O3Br, isolated sheet by revPBE+D3(BJ) => mean electron effective mass 3.01 m_e
HfSi3O8 [P2], +1.5% biaxial strain in the (001) plane by PBE => mean electron effective mass 0.48 m_e
Ga5AlN6 [Cm, No. 8], +4.5% biaxial strain parallel to (100) by PBEsol+D3(BJ) => mean electron effective mass 0.14 m_e
BaAlSiH [P3m1, No. 156] by PBE => mean electron effective mass 0.29 m_e
InGaO3 [Cm, No. 8], +3.6% biaxial strain parallel to (001) by PBE => mean electron effective mass 0.17 m_e
HfNF [F-43m] by PBEsol => mean electron effective mass 1.08 m_e
Zr3SiO8 [P2/m, No. 10], at p = 10 GPa by vdW-DF-C09 => mean electron effective mass 0.71 m_e
Mo2Se3Te [P3m1, No. 156], +0.8% biaxial strain parallel to (0001) by LDA => mean electron effective mass 0.75 m_e